Computed values

With PBE, we obtain for fcc La [Fm-3m] a bulk modulus of 27 GPa. Experimentally, it has a bulk modulus of 24.8 GPa (fcc).